PBEsol gives GeHfSiO6 [P1] a mean electron effective mass of 0.58 electron masses.
r2SCAN predicts that AlB2N2P(100) [Imm2] (3.8 Å thick film) (remark: doubtful: it includes the strain energy of another functional's geometry) has a surface energy of 2.3 J/m².
PBEsol predicts that a neutral In vacancy (site 3 of 4) in Sc3In4GaBAl3N12 [P3] (24-atom cell) has a mean outward shift of the defect site's first shell of neighbours of 0.014 Å and a largest shift of a host atom of 0.119 Å.
LDA predicts that a neutral N vacancy (V_N) in YN [P6_3/mmc] (48-atom cell, N-rich growth conditions) (remark: doubtful: it includes the strain energy of another functional's geometry) has a formation energy of 4.1 eV.
PBEsol predicts that a film with its surfaces parallel to the (100) planes of NbSiAs (t ≈ 10 Å, outermost As atoms replaced with Ga) has a work function of 4.5 eV.
SevenNet-0 (machine-learned potential) gives the (010) surface of CoNiGeSi [Pmn21] (10.5 Å film) a surface energy of 1.6 J/m².
r2SCAN gives MnFePtNi [P4mm] a density of states within about 0.4 eV of the Fermi level of 0.567 states/eV per atom, a spin polarisation near the Fermi level of -44.53 % and a largest spin moment on one atom of 3.685 μB.
SCAN predicts that TaNbC2 [P-3m1] has a density of states within about 0.4 eV of the Fermi level of 0.406 states/eV per atom.
PBE gives a neutral In vacancy (V_In) in InGa3N4 [P6_3mc] (32-atom supercell, elemental reference states) a formation energy of 5.3 eV.
SCAN gives zinc-blende SiGe a volume of 21 Å³ per atom.
PBE gives TaPO(010) [P2_1/c] (8.5 Å thick film) a density of states within about 0.2 eV of the Fermi level of 0.312 states/eV per atom.
SevenNet-l3i5 (machine-learned potential) predicts that Ca6As2I3Br3 [P-4m2] has a volume of 33 Å³ per atom.
r2SCAN gives a neutral H interstitial in zinc-blende GaN [F-43m] (32-atom cell) a largest shift of a host atom of 0.175 Å.
PBEsol predicts that Be3ZnS2Se2(11-20) [R3m] (7.2 Å thick film) has an ionization potential of 6.0 eV.
PBEsol gives a neutral Mo antisite on the Ta site (Mo_Ta) (site 2 of 2) in TaMoN2 [P3m1] (32-atom supercell, elemental reference states) a formation energy of 0.8 eV.
HSE06@PBE predicts that the (010) surface of GaAl2P2As [Imm2] (3.9 Å film) has an ionization potential of 6.1 eV.